[r2SCAN] calcium gallium germanide (Ca3Ga2Ge3) (space group Cmcm): resistivity times mean free path along worst axis = 52.9 ×10⁻¹⁶ Ω m²
[r2SCAN] intermetallic BaMg9Al3 (space group C2/m): resistivity times mean free path along worst axis = 27.1 ×10⁻¹⁶ Ω m²
[r²SCAN+rVV10] indium titanium sulfide (InTiS2) (space group P3m1): resistivity times mean free path along worst axis = 63.5 ×10⁻¹⁶ Ω m²
[r2SCAN] Pd4AlGe (space group Pmc21): resistivity times mean free path along worst axis = 38.5 ×10⁻¹⁶ Ω m²
[r2SCAN] intermetallic TiTaIrPt (space group I-4m2): resistivity times mean free path along worst axis = 12.2 ×10⁻¹⁶ Ω m²
[r2SCAN] intermetallic NiRh6Al5 (space group Cmmm): resistivity times mean free path along worst axis = 56.0 ×10⁻¹⁶ Ω m²
[r2SCAN] intermetallic Zr5Rh6Zn (space group Immm): resistivity times mean free path along worst axis = 19.9 ×10⁻¹⁶ Ω m²
[r2SCAN] intermetallic Ti4IrPd (space group P4/mmm): resistivity times mean free path along worst axis = 28.1 ×10⁻¹⁶ Ω m²
[r2SCAN] ZnTi3N2 (space group P63/mmc): resistivity times mean free path along worst axis = 23.4 ×10⁻¹⁶ Ω m²
[r2SCAN] intermetallic Y2Mg3Ga4 (space group Cmce): resistivity times mean free path along worst axis = 33.7 ×10⁻¹⁶ Ω m²
[r2SCAN] intermetallic Sm3Ru (space group Pnma): resistivity times mean free path along worst axis = 39.6 ×10⁻¹⁶ Ω m²
[r²SCAN+rVV10] barium scandium antimonide (BaScSb) (space group P4/nmm): resistivity times mean free path along worst axis = 48.0 ×10⁻¹⁶ Ω m², spin polarisation of current = 63 %
[r2SCAN] intermetallic Pd5CuZn4 (space group P4/mmm): resistivity times mean free path along worst axis = 18.6 ×10⁻¹⁶ Ω m²
[r2SCAN] Zr2IrSi (space group P21/m): resistivity times mean free path along worst axis = 20.8 ×10⁻¹⁶ Ω m²
[r2SCAN] intermetallic LaAg3Zn (space group I4mm): resistivity times mean free path along worst axis = 15.0 ×10⁻¹⁶ Ω m²
[r2SCAN] intermetallic SrLaAg3 (space group Cmcm): resistivity times mean free path along worst axis = 38.8 ×10⁻¹⁶ Ω m², spin polarisation of current = -2 %
[r2SCAN] intermetallic Ca2MgPt2Al3 (space group Cm): resistivity times mean free path along worst axis = 28.2 ×10⁻¹⁶ Ω m²
[r²SCAN+U] potassium plutonium iridium oxide (KPuIrO6) (space group Imma): resistivity times mean free path along worst axis = 131 ×10⁻¹⁶ Ω m², spin polarisation of current = -21 %
[r2SCAN] LaPd2Si3 (space group I4/mmm): resistivity times mean free path along worst axis = 36.4 ×10⁻¹⁶ Ω m²
[r2SCAN] Au2SbSe (space group R-3m): resistivity times mean free path along worst axis = 12.6 ×10⁻¹⁶ Ω m²
[r2SCAN] intermetallic NbMo4Ir5 (space group P4/mmm): resistivity times mean free path along worst axis = 13.2 ×10⁻¹⁶ Ω m²
[r²SCAN+rVV10] lanthanum silver telluride (La6AgTe8) (space group R-3): resistivity times mean free path along worst axis = 65.5 ×10⁻¹⁶ Ω m², spin polarisation of current = 3 %
[r2SCAN] Hf5C4O (space group C2/m): resistivity times mean free path along worst axis = 19.7 ×10⁻¹⁶ Ω m²
[r2SCAN] CrNi2Zn (space group P4/mmm): resistivity times mean free path along worst axis = 21.6 ×10⁻¹⁶ Ω m²